Simulation summary

crystal; system; method; shortest Ru-C distance (center to ligand) [Å]; longest Ru-C distance (center to ligand) [Å]; Cp-Ru-Cp angle [degrees]
gaseous RuCp2⁺; doublet, cation of: bis(cyclopentadienyl)ruthenium; ωB97X-D3(BJ); 2.173; 2.259; 179